Computed values

According to vdW-DF-cx, NiAs-type NbS (P63/mmc) has a DOS within ~0.2 eV of EF of 0.680 states/eV per atom and a Fermi velocity averaged over the Fermi surface of 5.297 10⁵ m/s. At the LAK level, A15 triniobium tin shows a DOS within ~0.2 eV of EF of 1.397 states/eV per atom. At the PBEsol+SOC level, hexagonal YZrAl6 (P-6m2) shows a DOS within ~0.2 eV of EF of 0.214 states/eV per atom. At the SCAN level, trigonal HfZrSe3Te (P3m1) (under uniaxial strain of -0.75% in the [1-100] direction) shows a DOS within ~0.2 eV of EF of 0.166 states/eV per atom. At the DFT-HSE06 level, Ta6CN2 (P-31m) shows a DOS within ~0.2 eV of EF of 0.259 states/eV per atom, a G_VRH of 147.8 GPa, a VRH Young's modulus of 381.5 GPa, a C11 of 485.2 GPa, a C12 of 210.8 GPa and a C13 of 204.0 GPa. At the AM05 level, CaYAg2Ga4 (Amm2) shows a DOS within ~0.2 eV of EF of 0.324 states/eV per atom. At the DFT-HSE06 level, HfNi3Zn4 (I4/mmm) shows a DOS within ~0.2 eV of EF of 0.242 states/eV per atom. According to HISS+SOC, cubic BaSr (Fd-3m) has a DOS within ~0.2 eV of EF of 1.334 states/eV per atom and a Fermi velocity averaged over the Fermi surface of 2.992 10⁵ m/s.